Simulation summary

We ran DFT (r2SCAN) on Ti₂N₂O in #36 and found that its calculated direct band gap is 2.441 eV. When rhombohedral aluminum fluoride is calculated with revPBE, the calculated direct band gap is 7.303 eV. Measurements on it find a band gap of 11.0 eV (approximate value).